Simulation summary

Crystal	Symmetry	Case	Method	Remark	Result
TiMoN2	P-3m1	(10-10) facet, 7.4 Å thick layer	LDA	doubtful: it includes the strain energy of another functional's geometry	E_surf 2.49 J/m²
2H-GaSb	-	(10-10) facet, 3.8 Å thick layer	PBE	-	average nearest-neighbour interatomic distance 2.662 angstrom; slab thickness between the outermost nuclei 2.075 angstrom; minimum nearest-neighbour distance 2.662 angstrom
Ge3C2	Cm	-	PET-OMAD-S (machine-learned potential)	-	enthalpy of formation 0.75 eV/atom
PtNiGeSi	P21	(100) facet, 4.9 Å thick layer	AM05	-	vacuum work function 4.65 eV
MgGeN2	P3m1	-	PBEsol+D3	-	lowest zone-centre optic mode frequency (negative when imaginary) 144.8 cm^-1
HfZr2N3	P-3m1	(10-10) surface, 5.5 Å film	PBEsol	-	mean density of states in a window of roughly ±0.2 eV centred on E_F 0.519 states/eV per atom
CoWP	Pnma	(010) surface, 7.5 Å film	PBEsol	-	vacuum work function 4.91 eV
Cu2CdSnO4	C2/m	-	MACE-MPA-0 (machine-learned potential)	-	bulk elastic modulus 93 GPa
Ru	-	(10-10) facet, 11.6 Å thick layer	PBEsol	doubtful: it includes the strain energy of another functional's geometry	E_surf 3.37 J/m²
ordered Ge0.5Si0.5O2	Pmn21	(100) facet, 4.2 Å thick layer	LDA	-	computed band gap 0.21 eV
Ni2GaSb	Pmn21	-	PET-OMat-S (machine-learned potential)	-	average volume per atom 15.4 Å³/atom
ZrSnS4	P2/m	sheet, 2 layers	rSCAN	-	computed band gap 0.51 eV
CaZn3O4	Amm2	N substituting for O (next to 2 Ca and 2 Zn), 12.5% N	PBEsol	-	total magnetization of the cell 1 Bohr magnetons; maximum local spin moment 0.571 Bohr magnetons
TiNiGe2	Pmn21	(100) surface, 7.7 Å film	PBEsol	-	mean density of states in a window of roughly ±0.2 eV centred on E_F 0.597 states/eV per atom
CuAuSn	I4/mmm	(001) facet, 6.4 Å thick layer	PBE	-	vacuum work function 4.32 eV
MoCoNiCu	I-4m2	-	PET-OMat-S (machine-learned potential)	-	isotropic shear modulus μ (Hill approximation) 71.85 GPa; polycrystalline Young's modulus (Hill) 193.8 GPa; elastic modulus C11 261.7 GPa; elastic modulus C12 201.4 GPa; elastic modulus C13 174.6 GPa; elastic modulus C33 294.7 GPa